Computed values

1. FeSeI (P2$_1$/c): r2SCAN+rVV10 E$_{form}$ -0.29 eV/atom
2. Mg2GeO4 (Fd-3m): r²SCAN crystal density 4.39 g/cm3, cohesive energy per atom 5.23 eV/atom; vs experiment: density = 4.389 g/cm³ (spinel, single crystal, 298 K)
3. perovskite sodium magnesium hydride: GGA-PBE crystal density 1.49 g/cm3, cohesive energy per atom 2.09 eV/atom
4. LiTl$_3$F$_6$ (R-3m): r²SCAN E$_{form}$ -2.21 eV/atom
5. Li2CoFe3O8 (P2/c): r²SCAN crystal density 4.45 g/cm3, cohesive energy per atom 4.83 eV/atom
6. VBeAl$_2$ (P4/nmm): GGA-PBE incompressibility 123 GPa
7. molybdenite (molybdenum disulfide) (P6$_3$/mmc): r2SCAN+D4 E$_{form}$ -1.00 eV/atom; vs experiment: formation enthalpy = -276.1 kJ/mol (molybdenite, C7, 298.15 K)
8. K$_2$MgCrF$_6$ (Pmc2$_1$): r2SCAN+U V/N 13.6 Å^3/atom
9. Li$_6$Mn$_3$Sn$_5$O$_{16}$ (Pc): a learned potential, on a structure that the potential relaxed and DFT didn't V$_{MLIP}$ (MLIP-relaxed geometry, not DFT-relaxed) 11.31 Å^3/atom, formation energy from a machine-learning potential on its own relaxed structure without DFT relaxation -2.081 eV/atom, MLIP energy above competing phases (MLIP-relaxed structure, no DFT relaxation) 44 meV atom⁻¹
10. CdMnO$_2$ (I-42d), double counting: following, kelvin: 600: PBEsol+DMFT at 600 K relative DMFT spectral weight of the magnetic ions at the poorer gap edge (taken as 0 for no gap or a gap set by a wide band) 0.0 %
11. RbCr(SO$_4$)$_2$ (P-3): HSE lowering of the HSE06 energy gap when all spins are set parallel 0.02 eV, HSE06 electronic gap with all magnetic moments aligned parallel 5.02 eV
12. Ta$_2$Fe$_3$Co (P6$_3$/mmc): GGA-PBE V/N 12.9 Å^3/atom
13. Cr$_2$RhIr (P6$_3$/mmc), kelvin: 600: PBEsol+DMFT at 600 K relative DMFT spectral weight of the magnetic ions at the poorer gap edge (taken as 0 for no gap or a gap set by a wide band) 0.0 %
14. ZrSnF$_6$ (Fm-3m): GGA-PBE computed min. direct gap 4.45 eV
15. calcium fluoroberyllate (P6$_2$22): GGA-PBE crystal density 2.34 g/cm3, formation energy ΔE$_{cp}$ relative to the most competing phases 25 meV atom⁻¹, cohesive energy per atom 5.30 eV/atom
16. KFeVO4 (Cc): r2SCAN+U site magnetic moment (max.) 3.29 μB, magnetization 0.00 T, min(E$_{non}$-FM) − E$_{FM}$ -6 meV per magnetic atom
17. manganese nickel nitride (I4/mcm): r²SCAN crystal density 6.75 g/cm3, formation energy ΔE$_{cp}$ relative to the most competing phases 48 meV atom⁻¹, cohesive energy per atom 4.19 eV/atom, electronic density of states at the Fermi level N(E$_F$) 0.57 per eV per atom
18. MoF3 (Pm-3m): r2SCAN+U crystal density 3.66 g/cm3; vs experiment: MoF3 (R-3c): density = 4.64 g/cm³
19. TiBeAs (P4/nmm): r²SCAN V/N 13.6 Å^3/atom
20. Cu3Ge3Si5As9 (Pmm2): r²SCAN net magnetization 0.00 Bohr magnetons per atom
21. RbTaSe$_3$ (Cmc2$_1$): HSE computed min. direct gap 0.07 eV
22. AgCr$_2$Te$_3$I (Ima2): r²SCAN net magnetization 0.86 Bohr magnetons per atom
23. low-cristobalite aluminum phosphate: r2SCAN+U computed energy gap 6.31 eV; vs experiment: AlPO4 (phase not stated): optical gap = 8.1 eV
24. Cr3AlSi5 (C2): GGA-PBE net magnetization 0.00 Bohr magnetons per atom